First-principles data

PET-OMat-S+D3(BJ) (machine-learned potential) gives ordered Al1.5Ga0.5S3 (No. 1) an enthalpy of formation of -1.05 eV atom⁻¹. r²SCAN+rVV10 predicts that WMo2Se2Te4 (No. 156) ((0001) in-plane biaxial strain of +2%, no out-of-plane cell relaxation) has a theoretical min. direct gap of 0.415 eV. DFT-r2SCAN predicts that Nb2WSi6 (No. 21) has a density of states within about 0.2 eV of the Fermi energy of 0.291 states/eV per atom. DFT-r2SCAN gives CaLa2SnN (No. 123) (remark: without LO-TO splitting) a highest phonon wavenumber at q = 0 (without LO–TO splitting) of 287 cm-1. r²SCAN+D4 gives HgBe4S5 (I-4m2) (-1% uniaxial strain along [110]) a mean high-frequency relative permittivity of 5.671 and a static refractive index n(0) averaged over directions of 2.381. PET-OMAD-S (machine-learned potential) gives chalcopyrite MgSnP2 a c44 of 36.63 GPa, a Voigt-Reuss-Hill Poisson ratio ν_VRH of 0.307, an aggregate compressional wave velocity V_P of 5.192 km/s, a polycrystalline transverse sound velocity of 2.739 km/s and an elastic-constant Debye temperature T_D of 312.5 K. DFT-HSE06 predicts that ZrGa2 (No. 191) (remark: doubtful: it includes the strain energy of another functional's geometry) has an enthalpy of formation of -0.57 eV atom⁻¹. AM05 predicts that Heusler TiRu2Al (Fm-3m) has a density of states within about 0.4 eV of the Fermi energy of 0.829 states/eV per atom. DFT-PBEsol gives PTaO4 (No. 38) an electron band mass of 1.27 mₑ. DFT-PBEsol predicts that Fe4PdPt3 (C222) has a net magnetization of 1.62 Bohr magnetons per atom. DFT-r2SCAN gives ZrTi5O6 (P-62m) a ρ_calc of 5.558 g/cm^3, an avg. NN distance r_NN of 2.060 angstrom, a unit-cell edge length a of 5.028 angstrom, a c of 5.820 angstrom, an average bond length from Ti to its 3 closest atoms of 2.085 angstrom and an average bond length from Zr to its 3 closest atoms of 2.084 angstrom. r²SCAN+D3(BJ) gives InSc3SeTe5 (No. 160) a volume per atom of 29.3 A^3/atom.